Simulation summary

crystal  space group  system  functional  result  experiment
MgY₂CBr₄  R-3m, No. 166  temperature: 300  r2SCAN+rVV10  lattice thermal conductivity along the most conductive direction at room temperature (dispersion-corrected r2SCAN) 7.4 W/(m K); isotopically pure average lattice thermal conductivity at room temperature (r2SCAN, BTE) 5.19 W/(m K)  -
RhPb2  Fm-3m  -  r²SCAN  magnetization M 0.00 μB per atom  -
OsP₂O  P2₁/m, No. 11  -  r²SCAN  calculated density 7.63 g/cm^3; energy above the convex hull of competing phases 286 meV/atom; E_coh 5.25 eV per atom  -
Si2AsPCl2  Pm  -  HSE  calculated bandgap energy 2.80 eV  -
γ-Nb₄N₃  -  -  r²SCAN  bulk resistivity at room temperature 36.2 micro-ohm cm  NbN0.75 (alloy): resistivity = 109 μΩ cm (300 K)
Lu2CCl2  R-3m  -  r2SCAN+rVV10  CBM effective mass 0.51 m0  -
Pt₂RbS₃  R-3m, No. 166  -  r²SCAN  ΔEf -0.82 eV per atom  -
Cs6K2O  I4/mmm  -  r2SCAN+rVV10  largest site-resolved magnetic moment 0.03 μB; saturation magnetic polarisation Js 0.02 T; magnitude of the spin polarisation P at the Fermi energy 14 %  -
AuScGe  P6₃mc, No. 186  -  r²SCAN  rms Fermi velocity 2.57 10⁵ m/s  -
Na4BaSb2  R-3m  -  r2SCAN+rVV10 with independent particles and r2SCAN+rVV10's gap  ε∞ (IPA) 8.38; difference in optical absorption threshold between polarizations 0.09 eV  -
Ca₃PN  Pm-3m, No. 221  -  r²SCAN  compression modulus 69 GPa  -
double perovskite BiNaCs₂Br₆  -  -  a fit to the RPA's screening (on r2SCAN's bands)  reciprocal screening length 1.14 Å⁻¹  -
ordered ScIn₀.₅Al₀.₅  Fm-3m, No. 225  -  a learned potential, at 300 K with vibrations, on a structure that the potential relaxed and DFT didn't  volume at room temperature from a machine-learned potential including vibrational effects 20.82 Å³ per atom  -
K₂NO₂I  Cm, No. 8  -  r²SCAN  calculated density 2.58 g/cm^3; energy above the convex hull of competing phases 16 meV/atom; E_coh 3.44 eV per atom  -
rock-salt BaO  Fm-3m, No. 225  -  r2SCAN with spin-orbit coupling  Eg (r2SCAN+SOC) 2.29 eV; topological gap Δ_topo at the r2SCAN level 0.00 eV  -
Hg₂AsCl  Pmma, No. 51  -  r2SCAN with spin-orbit coupling  r²SCAN spin-splitting energy ΔE at the VBM 0.000 meV; r2SCAN Rashba coefficient αR at the valence band maximum 0.00 eV Å; spin splitting at the bottom of the conduction band with the r2SCAN meta-GGA 0.000 meV; r²SCAN conduction-band-edge Rashba constant 0.00 eV Å; valley splitting energy at the top of the valence band with the r2SCAN meta-GGA 0.000 meV  -